Calculated properties

Calculations on Ag2GeTe3 in Cmc2_1 (absolute temperature 300 K) with r2SCAN+rVV10 yield a 50% thermal conductivity accumulation frequency of 22 cm-1 and a 90% thermal conductivity accumulation frequency of 81 cm-1.